Simulation summary

Within r2SCAN, a (11-20)-oriented surface of rhombohedral Ag1 I5 Na4 (R-3m, no. 166) (film thickness 8.9 Å) is found to have an electron affinity of 2.31 eV.

Within LDA, a 2D sheet of rhombohedral I6 Li2 Te1 (R-3, no. 148) (2 layers thick) is found to have an electron affinity of 4.49 eV.

A 2D sheet of trigonal H6 Na2 O6 Pt1 (P-3, no. 147) (2 layers thick) was studied in r2SCAN+rVV10, where its electron affinity equals 1.59 eV.

Within HSE06+D3(BJ), a 2D sheet of rhombohedral Ag2 Cl6 Te1 (R-3, no. 148) (2 layers thick) is found to have an electron affinity of 4.23 eV.

A (11-20)-oriented surface of rhombohedral ordered Sc0.2In0.6Ga0.2N (R3m, no. 160) (film thickness 3.4 Å) was studied in HISS, where its electron affinity equals 3.04 eV.

The (11-20) surface of Li2HCl (R-3m) (5.0 Å film) was studied in LDA, where its electron affinity equals 2.09 eV.

A (110)-oriented surface of pyrite-type SiN2 (film thickness 9.4 Å) was studied in WC, where its electron affinity equals 4.78 eV.

Within PBEsol, the (100) surface of ZnInNO (Pca21) (8.8 Å film) is found to have an electron affinity of 4.94 eV.

Within MVS, a 2D sheet of monoclinic Cd1 Cl1 I1 (P21/m, no. 11) (3 layers thick) is found to have an electron affinity of 3.15 eV.

A (100)-oriented surface of orthorhombic Ag2 Ca1 Ge1 S4 (I222, no. 23) (film thickness 13.5 Å) was studied in r2SCAN, where its electron affinity equals 4.45 eV.

Within HSE12, a (110)-oriented surface of orthorhombic Cs1 Rb1 Te3 (Cmc21, no. 36) (film thickness 20.5 Å) is found to have an electron affinity of 2.84 eV.

The (100) surface of BeHg3S4 (I-42m) (14.0 Å film) was studied in WC, where its electron affinity equals 5.68 eV.

The (001) surface of MgSnGe2O6 (C2/c) (10.7 Å film) was studied in HSE06, where its electron affinity equals 2.77 eV.

Within PBEsol, a (100)-oriented surface of monoclinic I1 Mg1 Sb1 Se2 (C2/m, no. 12) (film thickness 6.6 Å) is found to have an electron affinity of 4.55 eV.

Within PBEsol, a (001)-oriented film of S2 Zr1 (approx. thickness 13 Å, O instead of the outermost S) is found to have an electron affinity of 4.81 eV.

The (11-20) surface of In3Ga2As4Sb (R3m) (8.5 Å film) was studied in r2SCAN+rVV10, where its electron affinity equals 3.87 eV.